Simulation summary

Crystal & System & Theory & Remark & Enthalpy change from the free reactants at 298 K [kJ/mol] \\
\hline
reactant complex of the gas-phase abstraction Mo((CH3)3CN)2Cl2 + OH → Mo(CH3C(CH2)(CH3)N)((CH3)3CN)Cl2 + H2O & doublet state & r2SCAN-D4//ωB97X-D3(BJ) & not checked against measurements & -146.0 \\